bare WC(0001), ending in W, reaction Ru(EtCp)2 → C14H17Ru* + H* (by C-H scission; Ru(EtCp)2 = bis(ethylcyclopentadienyl)ruthenium) at a full inhibitor layer of aniline (bound by aniline → C6H6N* + ½ H2; 3.4 per nm²), less one molecule per cell,, 0.88 nm² cell, gas at 10 Pa | transition-state theory on rev-vdW-DF2//r2SCAN+rVV10 (remark: not checked against measurements; crowded by its periodic images; with estimated vibrations) | Arrhenius activation energy of the reaction from the adsorbed state (250 °C) 0.31 eV | log10 of the rate constant of the reaction from the adsorbed state in s⁻¹ (250 °C) 10.4
(110)-oriented Si slab with each top Si atom singly terminated by H, recoil ejection of H from the surface, kick along the outward normal to the H atom, which has 1 H-Si bond to the surface and is outermost, 1.25 nm² cell at 0 K | DFT (r2SCAN) (remark: Bader's method divides the host's own bonds unreliably) | mean Bader charge of the Si bonded to it (before the kick) 0.54 e
otherwise bare Si(001)-(2×1) with one Sn atom immediately beneath the site, reaction H* + H* → H2(g) (recombinative desorption) at the two atoms of one dimer (Si-H and Si-H), 2.36 nm² cell | r2SCAN+rVV10 (remark: not checked against measurements) | reaction energy (to the separated products) 2.07 eV | reaction energy (to the adsorbed products, before desorption) 2.02 eV | desorption energy of the gaseous product 0.05 eV
hydroxylated m-HfO2(-111) (2.3 terminal OH and 2.3 μ-OH per nm²), gain peak (mostly the O-H stretch of hydrogen-bonded OH bonded to two Hf; the 3rd highest in wavenumber of 3 such) in the infrared difference spectrum (after less before, reacting groups only, field normal to the surface, 20 cm-1 line width) of the step (O)2HfCl2* + H2O → (O)2HfCl(OH)* + HCl (earlier: HfCl4 binds at O-H and loses Cl as HCl, then the grafted group loses Cl as HCl to another O-H), 1.3 nm² cell | r2SCAN+rVV10 (remark: such values missed their lab check in r2SCAN+rVV10; the product may have lower forms) | harmonic wavenumber 3115 cm-1
Al0.67Sc0.33N (wurtzite), La content 16.7% of cation sites, (0001) film at +2% biaxial strain, one quasi-random Al24Sc16La8N48 cell, uniform polarization reversal through the layered hexagonal structure | r2SCAN+rVV10 (remark: this method missed its lab check; real films switch at far lower fields) | intrinsic coercive field from the path's steepest slope (forward) 18.6 MV/cm | intrinsic coercive field from the path's steepest slope (backward) 20.5 MV/cm
low-density amorphous InGaZnO4 (5.53 g/cm³), O atom (neighbours Ga at 1.85 Å (which has 4 O), Zn at 2.04 Å (3 O), Zn at 2.05 Å (5 O), In at 2.14 Å (5 O)), defect-free, quenched sample 3 | DFT (r2SCAN) (remark: not checked against measurements; a learned potential made the glass) | initial-state O 1s binding-energy shift (relative to its element's mean in the defect-free film) 0.62 eV
antipolar o-ZrO2 (Pbca) doped with 3.12 cat.% Y and with F on 1.56% of the anion sites, stress-free, one quasi-random Zr31YO63F cell | HSE06 on r2SCAN+rVV10 geometries (remark: not checked against measurements) | calculated band gap (counting any defect levels) 5.46 eV
ZrSi2 (Cmcm), Zr vacancy | PBEsol + defect scattering theory (remark: not checked against measurements) | residual resistivity in the dilute limit (averaged over directions) 43.4 μΩ cm per at.%